According to HSE06, a (100)-oriented surface of orthorhombic Ru2Ge3 (Pbcn) (outermost layer Ge, subsurface 2 Ru, from the bulk band edges) has an ionization energy of 4.59 eV.

According to r²SCAN with HSE06 band edges, Ni on Ga's site in CaGa2O4 (Pna21) (site 4a at 0.15 0.24 0.35, in the growth that favours it most) (remark: further charges may be stable) has a midgap formation energy of 1.15 eV.

According to r²SCAN with HSE06 band edges, a Ti dopant on a Ta site (Ti_Ta) in rhombohedral silver tantalate (R-3c) (remark: further charges may be stable) has a number of unpaired electrons per defect of charge -1 of 0.00 and a number of unpaired electrons per defect of charge -2 of 1.

At the r2SCAN level, α-calcium fluoride shows a minimum calcium–fluorine bond distance d_min of 2.36 Å.

According to r2SCAN, a (100)-oriented surface of tetragonal strontium titanate (P4mm) (outermost layer half a layer of TiO2, subsurface SrO) has an outward shift δz of outer Ti atoms with respect to mid-slab of -0.11 Å.

At the r2SCAN level, a (001)-oriented surface of tetragonal HfZr4C5 (I4/mmm) (outermost layer ZrC, subsurface ZrC and HfC) shows a work function of 4.04 eV.

According to r2SCAN, the (01-12) surface of Ba3ZnNb2O9 (P-3m1) (ending in half a plane of O over BaNbO) has an outward shift δz of outer O atoms with respect to mid-slab of 0.40 Å.

At the r²SCAN with HSE06 band edges level, an Al dopant on a Si site (Al_Si) in hexagonal Sr3Ta6Si4O26 (P-62m) (growth conditions most conducive to defect formation) (remark: further charges may be stable) shows an E_f(q = 0, E_F = E_VBM) of 1.77 eV and an E_f(q = -1, E_F = E_VBM) of 2.98 eV.

At the HSE06 level, an Al antisite on the Si site (Al_Si) in andalusite (Al2SiO5) (remark: further charges may be stable) shows a trap level E_t − E_v (+/-) of 1.10 eV and a trap depth E_c − E_t (+/-) of 5.72 eV.

According to HSE06 on a learned potential's paths, Mg migration by the vacancy mechanism in MgGa2SnN4 (I-42m) (charge: 2, path: the easiest) has a diffusion barrier of 4.13 eV.

At the r2SCAN level, a dilute Zn dopant in tetragonal Hf3Ge2 (P4/mbm) (remark: it replaces Ge; with a chemical potential of -1.13 eV for the replaced atom) shows a solution energy relative to the elemental solute of 0.23 eV.

At the r2SCAN level, a dilute Sb dopant in C54 titanium digermanide (Fddd) (remark: it replaces Ge) shows a solution enthalpy at the solid solubility limit of 0.49 eV and a volume change of 7.9 Å³ per solute atom.

At the r2SCAN level, the (10-11) surface of Ba6SrZr(BO3)6 (R-3) (ending in Ba over 2 O, from the bulk band edges) shows an ionization energy of 4.14 eV.

At the r²SCAN with HSE06 band edges level, a Mg antisite on the Ag site (Mg_Ag) in tetragonal Ag2MgGeO4 (I-4) (Wyckoff position 2a (0, 0, 0)) (remark: further charges may be stable) shows a trap depth E_c − E_t (+/0) of 0.05 eV.

According to r²SCAN+rVV10, tetragonal ZrPtBi (I4/mmm) has a layer exfoliation energy of 25.2 meV/Å², an E_exf per atom of 52 meV/atom, an interlayer binding energy without relaxation of the isolated layer of 31.6 meV/Å², an exfoliation energy from a more stable stacking of 34.7 meV/Å² and a single-layer electronic density of states at the Fermi energy of 0.50 per eV per atom.

At the r²SCAN with HSE06 band edges level, a Ba dopant on a Rb site (Ba_Rb) in monoclinic RbGaCr2O8 (C2/m) (remark: further charges may be stable) shows a trap level E_t − E_v (+/0) of 2.57 eV and a trap depth E_c − E_t (+/0) of 1.19 eV.

At the r2SCAN level, a (10-11)-oriented surface of rhombohedral AgZnAl2 (R-3m) (outermost layer Al, subsurface Ag and, on the other side, outermost layer Zn, subsurface Al) shows a mean surface energy γ of 0.88 J m⁻² and a mean direction-averaged surface stress (tensile positive) of 1.4 N/m.

According to r²SCAN with HSE06 band edges, a Ti dopant on an Al site (Ti_Al) in YAG garnet (Wyckoff position 16a (0, 0, 0)) has a trap level E_t − E_v (+/0) of 4.53 eV, a trap depth E_c − E_t (+/0) of 1.73 eV, a trap level E_t − E_v (0/-) of 6.03 eV and a trap depth E_c − E_t (0/-) of 0.23 eV.

According to r²SCAN+rVV10, the (100) surface of MnPtS4 (C2/m) (ending in 2 S over MnPt) has an outward shift δz of outer S atoms with respect to mid-slab of 0.02 Å.

At the r²SCAN with HSE06 band edges level, a S antisite on the Zn site (S_Zn) in monoclinic ZnP2S6 (C2/c) (remark: further charges may be stable) shows a zero-phonon line energy E_ZPL for capture of a hole by the defect with charge -1 of 1.84 eV, a reorganization energy for hole capture by the q = -1 defect of 0.94 eV, a luminescence band maximum for radiative capture of a hole by the defect with charge -1 of 0.91 eV and an emission linewidth at room temperature for hole capture by the -1 charge state of 0.54 eV.

At the r²SCAN+rVV10 with HSE06 band edges level, a Ta vacancy (V_Ta) in monoclinic Ta2PdS6 (C2/m) shows a trap level E_t − E_v (+/0) of 0.12 eV, a trap depth E_c − E_t (+/0) of 0.18 eV, a trap level E_t − E_v (0/-) of 0.14 eV and a trap depth E_c − E_t (0/-) of 0.16 eV.

At the HSE06 level, a S–P defect pair (S_C–P_C) in diamond (carbon) (remark: P_C–S_C(+3) may not be converged) shows a complex binding energy for (P_C–S_C)^3+ from P_C^+ + S_C^2+ (energy cost of separating the pair) of -3.30 eV.

According to r²SCAN+rVV10, PdZrTe3 (P21/m) has an interlayer binding energy without relaxation of the isolated layer of 34.3 meV/Å², an interlayer distance in the bulk crystal of 6.35 Å and a shortest interatomic distance between layers of 3.27 Å.

According to r²SCAN+U, a (111)-oriented surface of cubic nickel orthotitanate (Fd-3m) (outermost layer half a layer of Ni, subsurface 4 O, from the bulk band edges) has an electron affinity of 1.56 eV.